DFT results

Formula	Space group	Case	Method	Remark	Result
polar Pca2₁ HfO₂ containing Ba on 6.25% of cation sites together with compensating O-site vacancies on 3.12% of O sites	-	(001) film, biaxial strain ε = -2%, one quasi-random cation arrangement in a Hf₃₀Ba₂O₆₂ cell	LDA	not checked against measurements	lattice constant a 5.121 Å; lattice constant b 4.873 Å; lattice constant c 5.126 Å
gas-phase protolysis Nb((CH3)3CN)(N(CH3)2)3 + H2O2 → Nb((CH3)3CN)(N(CH3)2)2(OOH) + HN(CH3)2	-	-	ωB97M-V//ωB97X-D3(BJ)	this method missed its lab check on activation energies; part of the path wasn't followed, so the barrier may be higher	activation enthalpy at 298 K (from separated reactants, singlet path) -38.1 kJ/mol
amorphous hydrogenated carbon (a-C:H) containing 36 at.% hydrogen (C₉₆H₅₄ model)	-	reaction C=C + HBr → C(Br)-CH of one molecule with one C=C bond, at one 1.35 Å bond picked for a low transition state, with the attacked C bonded to 1 H and 2 C, and the double bond's other C to 1 H and 2 C at angles of 118° and 125° to the bond	transition-state theory on r²SCAN+rVV10	not checked against measurements; the glass is a bond-switching model; the highest of 2 saddles; the molecule is no longer intact at the start; no tunnelling or back reaction	log10 of the prefactor in s⁻¹ (including the zero-point term, 25 °C) 11.7; log10 of the prefactor in s⁻¹ (including the zero-point term, 400 °C) 11.7; log10 of the prefactor in s⁻¹ (including the zero-point term, 900 °C) 11.7
monoclinic zirconium(IV) oxide	-	N-for-O substitution paired with a Si-for-Zr substitution, charge +2, spin 1/2, on the O site with 3 Zr at a mean 2.09 Å, about C1 symmetry, nucleus: N with 1 O at 1.36 Å, 1 Si at 1.84 Å and 1 Zr at 2.24 Å, part of the defect and with the most spin	DD-PBE0 on HSE06 geometries	the sign means little, as η is near 1	quadrupole coupling eQVzz/h of ¹⁴N -5.03 MHz
cubic scandium sesquioxide	-	N-for-O substitution paired with a N-for-O substitution, lowest formation energy configuration for each q	DD-r²SCAN	not checked against measurements	transition level above valence band (+2/+1) 3.29 eV; pressure coefficient of the transition level's height above the valence band (+2/+1) -22 meV/GPa; pressure coefficient of the transition level's depth below the conduction band (+2/+1) 30 meV/GPa
amorphous In-Ga-Zn oxide (In:Ga:Zn = 2:3:1)	-	In atom (bonded to 7 O at 2.12 to 2.52 Å), defect-free, quenched sample 8	r²SCAN	such values missed their lab check, which had only other elements; a learned potential made the glass	quadrupole coupling C_Q of ¹¹⁵In 145 MHz; field-gradient asymmetry η 0.47
oxygen interstitial near the heterointerface of an amorphous ZrO₂ film on amorphous Al₂O₃	-	4.9 Å from interface 1 on the a-Al₂O₃ side, q = +2: 2 Al + 1 O neighbours, q = -2: 4 Al neighbours, E_F = E_VBM(a-ZrO₂), O₂ molecule as reference	HSE06	one site in one model; includes a wider rearrangement of the stack; not converged with the cell's size; not checked against measurements	formation energy (charge -1) 3.26 eV
subsurface interstitial N under the stepped Mo(321) surface	-	the most weakly bound atom of an adsorbed layer of 10.8 N atoms/nm² (6 per cell), with the others left on the surface, most stable site up to 2.15 Å deep	rev-vdW-DF2	metastable, as a structure with another adatom moved lies lower	height of N above the clean surface's top atoms -2.62 Å; distance from N to the nearest Mo 1.99 Å; distance from N to the nearest other N of the layer 3.61 Å; Bader charge of N -1.44 e
gas-phase ligand transfer SiHCl₃ + Si(CH₃)₃N(CH₃)₂ → SiHCl₂N(CH₃)₂ + SiCl(CH₃)₃	-	-	ωB97X-D3(BJ)	-	activation entropy at 298 K and 1 bar (from separated reactants, singlet path) -223.7 J/(mol K); zero-point contribution to the activation enthalpy (from separated reactants, singlet path) 13.1 kJ/mol
decomposition of SiH₃N(CH₃)₂* to SiH₂N(CH₃)₂* + H* over silicon-terminated tetragonal MoSi₂(112) with preadsorbed molybdenum (19.4 atoms/nm²)	-	periodic surface cell of 1.24 square nanometres	RPBE//rev-vdW-DF2	the surface itself rearranges; the layer rearranges into a lower form than its reference; the barrier may be far too high, as the top wasn't joined to the reactant; no saddle, as the path falls straight to the products; further bonds break past the saddle	energy of the proposed path's top relative to the gas-phase reactant -2.02 eV
polar Pca2_1 Hf₀.₅Zr₀.₅O₂(001) slab between the Ti faces of two TiN(111) electrodes shorted together	-	8 cation planes thick, ordered alloy, rock-salt TiN strained to fit the film, abrupt single-domain model, polarization counted from cubic fluorite, with 1 O removed for each outermost cation at its top interface, at the bottom electrode	PBEsol with a finer k-mesh on r²SCAN+rVV10 geometries	the same calculation in r2SCAN+rVV10 missed its lab check; a band edge is near the Fermi level in r2SCAN+rVV10, so carriers may spill into the film; electrons in the film probably pin an interface's barrier; includes any change in the interface's bonding	change in the electron barrier on polarization switching (pointing away from the electrode minus toward it) 0.35 eV
amorphous In-Ga-O with In:Ga = 1:1	-	O atom (bonded to 1 In and 2 Ga; 3.21 Å from the defect) at interstitial H (charge -1; as a hydroxyl; nearest metals Ga at 2.4 Å, In at 2.5 Å, In at 2.6 Å, Ga at 2.6 Å and Ga at 2.8 Å)	HSE06 on r²SCAN geometries	such values missed their lab check; a learned potential made the glass; it may ionize in a larger cell; metals trap two of the electrons, and in HSE06 such forms are almost never as stable as charge +1; includes a lasting rearrangement of the glass	quadrupole coupling C_Q of ¹⁷O 5.50 MHz
tetragonal germanium(IV) oxide	-	Ni-for-Ge substitution, total magnetic moment 0 μB for q = 0 and 1 μB for q = -1	r²SCAN + one-dimensional multiphonon theory with HSE06 coupling	other routes probably dominate; such values missed their lab check badly, and real capture can be far faster	direct multiphonon capture cross-section at 300 K (hole capture at charge -1) 1.2e-20 cm²
gaseous NbF4(OtBu)⁻	-	doublet, anion of: (tert-butoxo)tetrafluoroniobium	ωB97X-D3(BJ)	-	zero-point energy 3.636 eV
rhodium aluminide (RhAl)	Pm3̄m	vacancy-mediated migration of Na, replacing rhodium, with a rhodium-site vacancy as its partner	RPBE on r²SCAN geometries	not checked against measurements; an upper bound; activation energies built on it missed their lab check	migration barrier (in all three dimensions) 3.14 eV; top of the highest hop in which the guest moves (above the lowest guest-vacancy pair) 1.44 eV
S substituting for Al at the coincidence interface of Al-terminated θ-CuAl2(001) with N-terminated WC-type TaN(0001)	-	substituting for Al 2.3 Å from the interface plane, one solute atom per 1.08 nm², matched at 3:15 surface cells, rotated by 15°, TaN strained by 0.1% and -3.7%	r²SCAN	not checked against measurements; an idealized interface, with no sites tried inside the TaN	segregation energy from a substitutional site in bulk CuAl2 (negative if bound) -0.75 eV